DFT results

Ra2HIO6 (space group Cm) / r2SCAN / field gradient Vzz (I) 9.97 ×10²¹ V/m² / field gradient's asymmetry (I) 0.17 / quadrupole coupling size (I) 166 MHz / highest NQR line (I) 49.5 MHz
KLu(CO$_{3}$)$_{2}$ (space group C2/c) / r2SCAN / field gradient Vzz (K) 0.94 ×10²¹ V/m² / field gradient's asymmetry (K) 0.30 / quadrupole coupling size (K) 1.38 MHz / highest NQR line (K) 0.698 MHz / field gradient Vzz (Lu) -10.2 ×10²¹ V/m² / field gradient's asymmetry (Lu) 0.85
Ba$_{2}$Pd$_{6}$SbTe (space group C2/m) / r2SCAN / field gradient Vzz (Ba) 4.46 ×10²¹ V/m² / field gradient's asymmetry (Ba) 0.44 / quadrupole coupling size (Ba) 25.5 MHz / highest NQR line (Ba) 13.1 MHz / field gradient Vzz (Sb) 5.75 ×10²¹ V/m² / field gradient's asymmetry (Sb) 0.39
C15H16Cl4S2Sn (space group C2/c) / r2SCAN+rVV10 / field gradient Vzz (Sn) -5.14 ×10²¹ V/m² / field gradient's asymmetry (Sn) 0.23 / field gradient Vzz (S) -16.1 ×10²¹ V/m² / field gradient's asymmetry (S) 0.83 / quadrupole coupling size (S) 27.1 MHz / highest NQR line (S) 15.0 MHz
MgAu$_{2}$Bi (space group P4/mmm) / r2SCAN / field gradient Vzz (Mg) 1.05 ×10²¹ V/m² / field gradient's asymmetry (Mg) 0.00 / quadrupole coupling size (Mg) 5.05 MHz / highest NQR line (Mg) 1.51 MHz / field gradient Vzz (Bi) -7.82 ×10²¹ V/m² / field gradient's asymmetry (Bi) 0.00
CsSb$_{2}$Cl$_{7}$ (space group P$\bar{1}$) / r2SCAN+rVV10 / field gradient Vzz (Cs) -1.84 ×10²¹ V/m² / field gradient's asymmetry (Cs) 0.79 / quadrupole coupling size (Cs) 0.153 MHz / highest NQR line (Cs) 0.031 MHz
Cs$_{4}$Hg$_{2}$ZnBi$_{2}$ (space group C2/m) / r2SCAN+rVV10 / field gradient Vzz (Cs) 5.16 ×10²¹ V/m² / field gradient's asymmetry (Cs) 0.53 / quadrupole coupling size (Cs) 0.428 MHz / highest NQR line (Cs) 0.089 MHz / field gradient Vzz (Zn) -14.7 ×10²¹ V/m² / field gradient's asymmetry (Zn) 0.06
RbNa$_{3}$Ca$_{4}$Br$_{12}$ (space group Im$\bar{3}$) / r2SCAN+rVV10 / field gradient Vzz (Rb) 0.00 ×10²¹ V/m² / field gradient Vzz (Na) 1.50 ×10²¹ V/m² / field gradient's asymmetry (Na) 0.13 / quadrupole coupling size (Na) 3.76 MHz / highest NQR line (Na) 1.89 MHz / field gradient Vzz (Ca) 0.008 ×10²¹ V/m²
LaCr(PO$_{4}$)$_{2}$ (space group P$\bar{3}$) / r2SCAN+U / field gradient Vzz (La) -9.23 ×10²¹ V/m² / field gradient's asymmetry (La) 0.00 / quadrupole coupling size (La) 46.0 MHz / highest NQR line (La) 9.85 MHz / field gradient Vzz (Cr) -1.38 ×10²¹ V/m² / field gradient's asymmetry (Cr) 0.00
SrMgAgAu (space group R3m) / r2SCAN / field gradient Vzz (Sr) -4.41 ×10²¹ V/m² / field gradient's asymmetry (Sr) 0.00 / quadrupole coupling size (Sr) 32.5 MHz / highest NQR line (Sr) 5.41 MHz / field gradient Vzz (Mg) 2.48 ×10²¹ V/m² / field gradient's asymmetry (Mg) 0.00
SrMg$_{2}$WN$_{4}$ (space group Pmn2$_{1}$) / r2SCAN / field gradient Vzz (Sr) 5.66 ×10²¹ V/m² / field gradient's asymmetry (Sr) 0.95 / quadrupole coupling size (Sr) 41.7 MHz / highest NQR line (Sr) 6.42 MHz / field gradient Vzz (Mg) 0.95 ×10²¹ V/m² / field gradient's asymmetry (Mg) 0.11
CsRbTl$_{2}$Br$_{8}$ (space group I$\bar{4}$) / r2SCAN+rVV10 / field gradient Vzz (Cs) 0.33 ×10²¹ V/m² / field gradient's asymmetry (Cs) 0.00 / quadrupole coupling size (Cs) 0.027 MHz / highest NQR line (Cs) 0.006 MHz / field gradient Vzz (Rb) 0.44 ×10²¹ V/m² / field gradient's asymmetry (Rb) 0.00
Bi2NiScO6 (space group Pc) / r2SCAN+U / field gradient Vzz (Ni) -1.40 ×10²¹ V/m² / field gradient's asymmetry (Ni) 0.63 / quadrupole coupling size (Ni) 5.49 MHz / highest NQR line (Ni) 2.92 MHz / field gradient Vzz (Sc) -1.61 ×10²¹ V/m² / field gradient's asymmetry (Sc) 0.50
Sc$_{2}$MoInC (space group P4/mmm) / r2SCAN / field gradient Vzz (Sc) -7.70 ×10²¹ V/m² / field gradient's asymmetry (Sc) 0.51 / quadrupole coupling size (Sc) 40.9 MHz / highest NQR line (Sc) 8.53 MHz / field gradient Vzz (Mo) -32.1 ×10²¹ V/m² / field gradient's asymmetry (Mo) 0.00
Ba$_{8}$Ca$_{3}$Nb$_{5}$O$_{24}$ (space group I4/mmm) / r2SCAN / field gradient Vzz (Ba) 3.95 ×10²¹ V/m² / field gradient's asymmetry (Ba) 0.80 / quadrupole coupling size (Ba) 22.5 MHz / highest NQR line (Ba) 12.4 MHz
BaCdSbF (space group P4/nmm) / r2SCAN+rVV10 / field gradient Vzz (Ba) 7.01 ×10²¹ V/m² / field gradient's asymmetry (Ba) 0.00 / quadrupole coupling size (Ba) 40.0 MHz / highest NQR line (Ba) 20.0 MHz / field gradient Vzz (Cd) -2.71 ×10²¹ V/m² / field gradient's asymmetry (Cd) 0.00